Computed values

crystal & case & functional & remark & smallest bonded O–Zn distance [Å] & longest O–Zn bond length [Å] & length of the O-Ti bond to the adsorbed species [Å] \\
\hline
wurtzite ZnO(10-10) bearing 11.9 F per nm² after fluorination & surface O atom (bonded to 2 Zn, and to Ti of the adsorbate; 1.6 Å below the adsorbate-free surface's top heavy atom) beside reacted TiCl4 (split into Cl3Ti (on F, O and Zn) and Cl (on Zn)), 0.75 nm⁻² coverage & r²SCAN+rVV10 & the surface is metastable, as it has a lower form; other products may be lower & 1.99 & 2.01 & 1.80 \\